First-principles data

monoclinic In2GaAlSb2As2 (Cm), [001] axis strained uniaxially by +0.8%
functional: PBEsol
computed band gap: 0.00 eV